## free-standing wz-ZnO(0001) (bulk space group P6_3mc, thickness of 2 cation layers), 2×2 cell, with 1 × (O²⁻ added on the positive face and O²⁻ taken off on the negative face) per 36 Å² cell, faces named by its polarization as cut
r2SCAN+rVV10 results
remark: not checked against measurements; the film left that phase as it relaxed, and what it became depends on the search; the phase may yet survive in DFT
excess normal force per unit width per face along the 6.46 Å cell edge (positive in tension): -1.86 N/m
excess in-plane normal force per unit width per face perpendicular to the 6.46 Å cell edge (positive in tension): -1.80 N/m
abs. excess shear stress (per face, along the 6.46 Å cell axis): 0.00 N/m